Simulation summary

Q: What does HSE06+D3(BJ) give for Pb2MgI6 (No. 12) (+3% [010] uniaxial strain)?
A: The lowest optical phonon at the zone centre (negative if imaginary) is 11.52 cm⁻¹.

Q: What does PET-OMat-S (machine-learned potential) give for RhTeS2 (No. 12) ((001)-plane biaxial strain: +2.4%)?
A: The lowest optical phonon at the zone centre (negative if imaginary) is 58.19 cm⁻¹.

Q: What does r2SCAN give for GaIr2Zr (No. 139)?
A: The lowest optical phonon at the zone centre (negative if imaginary) is 121.7 cm⁻¹, the resistivity from phonons at 300 K (in the basal plane) is 46.87 μΩ cm, the resistivity from phonons at 300 K (along c) is 4.521 μΩ cm, the electron-phonon coupling constant λ is 0.257 and the electrons' mean free path at 300 K is 13.96 nm.

Q: What does PBEsol give for Sn2Si3C4Ge (No. 160) (at p = 1.5 GPa)?
A: The lowest optical phonon at the zone centre (negative if imaginary) is 63.49 cm⁻¹.

Task: estimate the HSE06 result for IrPSe (P213).
Answer: lowest optical phonon at the zone centre (negative if imaginary) 132.7 cm⁻¹

Task: estimate the HSE06 result for awaruite (FeNi3) (-1% [110] uniaxial strain).
Answer: lowest optical phonon at the zone centre (negative if imaginary) 212.8 cm⁻¹

Q: What does HSEsol give for Ti (No. 191) (-1.5% [0001] uniaxial strain)?
A: The lowest optical phonon at the zone centre (negative if imaginary) is 126.0 cm⁻¹.

Q: What does PBEsol give for MgBaO2 (No. 152)?
A: The lowest optical phonon at the zone centre (negative if imaginary) is 77.04 cm⁻¹, the mean lattice thermal conductivity at 300 K is 4.064 W/(m K), the lattice thermal conductivity across the c axis at 300 K is 3.995 W/(m K), the lattice thermal conductivity along the c axis at 300 K is 4.201 W/(m K) and the mean lattice thermal conductivity at 300 K with a single isotope of each element is 4.080 W/(m K).

Task: estimate the SevenNet-l3i5 (machine-learned potential) result for Rh2Cr (No. 194).
Answer: lowest optical phonon at the zone centre (negative if imaginary) 51.42 cm⁻¹

Q: What does PET-MAD-S 1.6 (machine-learned potential) give for TiNb3CN2 (No. 44)?
A: The lowest optical phonon at the zone centre (negative if imaginary) is 146.7 cm⁻¹.

Task: estimate the MACE-MPA-0 (machine-learned potential) result for Cd5Se3Te2 (No. 160).
Answer: lowest optical phonon at the zone centre (negative if imaginary) 21.78 cm⁻¹

Q: What does PET-MAD-S 1.6 (machine-learned potential) give for In5AlP4As2 (P3m1) (+1.6% biaxial strain in the (0001) plane)?
A: The lowest optical phonon at the zone centre (negative if imaginary) is 32.69 cm⁻¹.

Task: estimate the r2SCAN result for CaBa2B2Te2Se4 (No. 2).
Answer: lowest optical phonon at the zone centre (negative if imaginary) 27.69 cm⁻¹, mean electronic relative permittivity 5.213 and long-wavelength refractive index (mean over directions) 2.283

Task: estimate the PBEsol result for SrRhGe2Si (I4mm).
Answer: lowest optical phonon at the zone centre (negative if imaginary) 122.5 cm⁻¹, resistivity from phonons at 300 K (in the basal plane) 26.01 μΩ cm, resistivity from phonons at 300 K (along c) 18.76 μΩ cm, electron-phonon coupling constant λ 0.417 and electrons' mean free path at 300 K 8.248 nm

Task: estimate the PBEsol result for Sc3Cu3SiSe8 (No. 81) (-3.6% (001) biaxial strain, out-of-plane dimension fixed).
Answer: lowest optical phonon at the zone centre (negative if imaginary) -38.31 cm⁻¹

Q: What does PBEsol give for In5Ag (No. 189)?
A: The lowest optical phonon at the zone centre (negative if imaginary) is 32.25 cm⁻¹.

Q: What does PBEsol give for PtLi2Cs2O4 (No. 12)?
A: The lowest optical phonon at the zone centre (negative if imaginary) is 50.79 cm⁻¹.

Q: What does PBEsol+D3 give for K5H4I (No. 71)?
A: The lowest optical phonon at the zone centre (negative if imaginary) is -69.34 cm⁻¹.

Q: What does SevenNet-l3i5 (machine-learned potential) give for Ba2OBrI (No. 12)?
A: The lowest optical phonon at the zone centre (negative if imaginary) is 29.93 cm⁻¹.

Task: estimate the PET-MAD-S 1.6 (machine-learned potential) result for MoN2 (No. 187).
Answer: lowest optical phonon at the zone centre (negative if imaginary) 538.5 cm⁻¹, mean lattice thermal conductivity at 300 K 190.2 W/(m K), lattice thermal conductivity across the c axis at 300 K 186.2 W/(m K), lattice thermal conductivity along the c axis at 300 K 198.1 W/(m K) and mean lattice thermal conductivity at 300 K with a single isotope of each element 252.5 W/(m K)

Task: estimate the r2SCAN result for AlScN2 (No. 10).
Answer: lowest optical phonon at the zone centre (negative if imaginary) 169.3 cm⁻¹

Task: estimate the PBEsol result for AlGa3As2Sb2 (No. 160) (uniaxial [1-100] strain of +2%, laterally clamped).
Answer: lowest optical phonon at the zone centre (negative if imaginary) 38.81 cm⁻¹

Q: What does HSE06 give for Ir4P4Te3S (R3)?
A: The lowest optical phonon at the zone centre (negative if imaginary) is 110.3 cm⁻¹.

Q: What does r2SCAN give for Mg2CdO3 (P42/mmc)?
A: The lowest optical phonon at the zone centre (negative if imaginary) is 36.71 cm⁻¹, the mean lattice thermal conductivity at 300 K is 7.778 W/(m K), the lattice thermal conductivity across the c axis at 300 K is 7.629 W/(m K), the lattice thermal conductivity along the c axis at 300 K is 8.075 W/(m K) and the mean lattice thermal conductivity at 300 K with a single isotope of each element is 8.024 W/(m K).